Simulation summary

OSn [#29] by r2SCAN+SOC => effective mass of electrons 0.49 m_e
Al2CaSe4 [#97] by HISS (remark: doubtful) => effective mass of electrons 0.22 m_e
AgO2PS2Zn [#5] by WC => effective mass of electrons 0.30 m_e
Ca2O4Pt [#55] by SCAN+rVV10 => effective mass of electrons 0.92 m_e
K4InBr4Cl [I4/m] by DFT-PBEsol => effective mass of electrons 0.68 m_e
Ag2SrTe2 [#164] by r2SCAN+SOC => effective mass of electrons 0.13 m_e
Cs4Pd2SeTe3 [#6] by DFT-r2SCAN => effective mass of electrons 0.80 m_e
BeGe2MgP3Sb [#1] by DFT-PBEsol (remark: doubtful) => effective mass of electrons 0.22 m_e
HgZn3Te4 [Cm] by r2SCAN+D3(BJ) => effective mass of electrons 0.08 m_e
NaRbS2Zn [#15] by DFT-PBEsol => effective mass of electrons 0.26 m_e
Br3GeIn [#148] by DFT-HSE06 (remark: doubtful) => effective mass of electrons 0.49 m_e
Cl2MoO2 [#9], isolated sheet, 2-layer slab by HISS => effective mass of electrons 0.83 m_e
FeGaAl [I4mm] by rSCAN (remark: doubtful: the gap is so narrow that the bands may be inverted) => effective mass of electrons 2.08 m_e
F3Pb [#225] by DFT-r2SCAN => effective mass of electrons 0.47 m_e
FeLiNbSn [#216] by DFT-r2SCAN => effective mass of electrons 0.43 m_e
SnSe [P21/m], sheet, 1 layer by EV93 (remark: doubtful: the cells may differ in a second way, such as a distortion that only some of them made, so their differences needn't come from the stated change) => effective mass of electrons 0.13 m_e
Al2Se5 [#12], isolated sheet, 4-layer slab by r2SCAN+D3(BJ) => effective mass of electrons 0.27 m_e
BiSbSeTe2 [R-3m], sheet, 1 layer by rev-vdW-DF2 => effective mass of electrons 0.09 m_e
LiNaTe2Zn [#156] by DFT (LDA) => effective mass of electrons 0.10 m_e
Ge3Mg5O12Zn [#1] by PBEsol+D3(BJ) => effective mass of electrons 0.37 m_e
CoSiV [#166] by HISS => effective mass of electrons 3.75 m_e
GeN8Si2Sn3 [#8] by GLLB-SC => effective mass of electrons 0.25 m_e
Cd2S2Se2Sn [#1] by DFT-PBEsol => effective mass of electrons 0.12 m_e
Cl6CsHgIn [#149] by DFT-r2SCAN => effective mass of electrons 0.77 m_e